DFT results

1. a-SiBCN (8 at.% H, Si28B24N54C8H10 supercell), reaction Si-C + CH3OH → Si-OCH3 + H-C of one molecule with one Si-C bond, at one 1.82 Å bond picked for a low transition state, with the attacked Si bonded to 3 N and 1 C, and the leaving C to 1 B and 2 Si at angles of 106° and 133° to the bond: r2SCAN on r2SCAN+rVV10 geometries (remark: barely checked against measurements; the glass is a bond-switching model; other bonds change too; this glass's gap and easiest reactions may be those of defects; probably about 0.2 eV too low, to judge by coupled cluster on molecules; the attacked bond doesn't fully break) energy barrier relative to the most stable pre-reaction complex at the bond 0.68 eV
2. Pt/Ir(111) (single adatom, B step, triangular microfacet): transition-state theory on PBEsol with r2SCAN+rVV10's prefactor (remark: the same calculation in r2SCAN+rVV10 missed its lab check on barriers) hopping rate per path along the step edge, at its foot, at 25 °C 0.00015 s⁻¹, hopping rate per path along the step edge, at its foot, at 100 °C 0.25 s⁻¹, hopping rate per path along the step edge, at its foot, at 250 °C 1100 s⁻¹, hopping rate per path along the step edge, at its foot, at 400 °C 120000 s⁻¹
3. α-quartz SiO2(10-10) with 7.6 vicinal silanols per nm², reaction O-H* + SiMe3(NMe2) → O-SiMe3* + HNMe2 (first ligand exchange), 1.31 nm² cell: r2SCAN+rVV10 (remark: this method missed its lab check on barriers; a barrierless path may exist; a higher saddle may lie on the way; a lower path may exist; other bonds change too; the saddle covers only a later part of the step; the saddle covers only part of the step) E_b,rev referenced to the adsorbed products 1.71 eV
4. homogeneous gas reaction CrO2Cl2 + BCl3 → CrO(BCl2O)Cl3 (addition route): ωB97X-D3(BJ) B–Cl distance in the product (broken bond) 4.50 Å, Mayer bond index for the cleaved B-Cl bond in the product 0.00, new Cr–Cl bond length in the product 2.18 Å, MBO(Cr–Cl) for the new bond in the product 1.12, new B–O bond length in the product 1.36 Å, MBO(B–O) for the new bond in the product 1.19
5. reaction RuCp2* → Ru(Cp)* + (Cp)* on Ru(0001) precovered with 3.8 CO per nm², 1.59 nm² cell: harmonic transition-state theory on RPBE//rev-vdW-DF2 (remark: any barrier to entering the layer is left out; the saddle is mainly another motion than the bond's breaking; may be too fast, as any rise to the separated fragments isn't counted) log10 γ (reaction probability per gas-phase collision with the surface, no blocking by the layer, 300 °C) -20.5
6. O vacancy near the interface of monoclinic HfO2(001) on amorphous SiO2, 2.2 Å into the amorphous SiO2 from interface 1, total charge 0, reaction: among the atoms of Si-Si + NH3, a step that breaks Si-Si and N-H and forms Hf-O, Hf-N, Hf-O, Si-O and Si-H: HSE06 hybrid DFT (remark: one path at one site in one model; a more direct path may be much lower; not checked against measurements) forward reaction barrier 0.90 eV, activation energy of the reverse reaction 3.16 eV
7. otherwise hydrogen-covered silicon (001)-(2×1) surface, reaction GeH3SiH3(g) → GeH3* + SiH3* (dissociative adsorption) at neighbouring atoms of two dimers in one row (bare Si and bare Si), 2.36 nm² cell: transition-state theory on r2SCAN+rVV10 (remark: this method missed its lab check on barriers) log10(rate/s⁻¹) per free site from the gas at 1 Torr, 400 °C 2.1, log10(rate/s⁻¹) per free site from the gas at 1 Torr, 600 °C 1.9, log10(rate/s⁻¹) per free site from the gas at 1 Torr, 800 °C 1.9, log10(rate/s⁻¹) per free site from the gas at 1 Torr, 1000 °C 1.8, log10 of the rate constant in s⁻¹ from the adsorbed state at 400 °C 10.6, log10 of the rate constant in s⁻¹ from the adsorbed state at 600 °C 10.9
8. amorphous Ga2O3, Ga atom (bonded to 5 O at 1.87 to 2.04 Å), defect-free, quenched sample 8: LAK on r2SCAN geometries (remark: such values missed their lab check; a learned potential made the glass; the sign means little, as η is near 1) ⁷¹Ga quadrupolar coupling constant C_Q 8.1 MHz